First-principles data

crystal  space group  theory  result
Sn4SbTe7  P-3m1  r2SCAN+rVV10  density of electronic states at ε_F 0.45 per eV per atom
C12H12FeO6  P21/c  r2SCAN+rVV10  VB effective density of states at 300 K 2.8e+20 cm⁻³; VB1–VB2 splitting in the spin channel of the VBM 0.00 eV; absolute energy difference between the majority- and minority-spin VBMs 1.50 eV
LaNi₂B₂C  I4/mmm  r²SCAN  absorption cross section per particle volume (C_abs/V) for a small sphere immersed in water, 400 to 700 nm 17 μm²/μm³; absorption cross section per particle volume (C_abs/V) for a small sphere immersed in water, 700 to 1350 nm 7.9 μm²/μm³
KCmGeS4  P21  r2SCAN+rVV10  hole mass along the b-axis 0.35 mₑ; m_h at 6° to [100] 4.4 mₑ; hole effective mass at 6° from the normal to the ab plane 23 mₑ
BaTa2F12  P1  r²SCAN  Pugh's ratio B/G 2.51; P-wave velocity V_P 2.48 km/s; shear-wave speed c_s 1.26 km/s; v_m 1.42 km/s; T_D 166 K; minimum lattice thermal conductivity 0.43 W/(m·K)
CaHf₂P₃  P3̄m1  r²SCAN  average QTAIM charge of Ca 1.41 e; average QTAIM charge of Hf 1.89 e; average QTAIM charge of P -1.73 e
NaEuAs₂O₇  C2  HSE06  computed band gap 3.85 eV
RhIr₇  Fm3̄m  r²SCAN  bare Drude plasma energy 10.05 eV; localised surface plasmon Q factor (−ε_1/ε_2) for 633 nm light 0.63; percentage of solar radiation absorbed by an opaque slab 20 %; T_vis of a 10 nm film 9 %; avg. Im ε_inter for λ from 800 to 2500 nm 49
CrRuRhGa  F4̄3m  r²SCAN  heat of formation -0.40 eV per atom
YCu₉Ag₂  R3̄m  r²SCAN  heat of formation -0.08 eV per atom
Ba₃Fe₂HfO₉  P3̄m1  r2SCAN+U  B_0 151 GPa
CoSc6Te5  C2/m  r2SCAN+rVV10  mean Co Bader volume 28.9 Å3; mean Sc Bader volume 12.4 Å3; mean Te Bader volume 38.4 Å3
Ca2VO4  Pbam  r2SCAN+U  volume per atom 11.9 Å3/atom
AgAlSnS₄  I4̄  r²SCAN  occupation n_4d per Ag atom 9.8; occupied Ag 4d band centre relative to the VBM -2.42 eV; occupation n_3p per Al atom 1.6; occupation n_5s per Sn atom 1.2; occupied Sn 5s band centre relative to the VBM -8.20 eV; occupation n_5p per Sn atom 1.9
BaRhIrGe₂  I4̄m2  r²SCAN  zz component of the Ge electric-field-gradient tensor in its principal axis system 3.39 ×10²¹ V/m²; EFG asymmetry parameter η at the Ge site 0.64; absolute value of the nuclear quadrupole coupling constant of germanium 16.1 MHz; highest Ge NQR frequency 2.59 MHz
orthorhombic CsCu₅S₃  -  r²SCAN  mean Cs Bader volume 35.4 Å3; mean Cu Bader volume 12.4 Å3; mean S Bader volume 23.6 Å3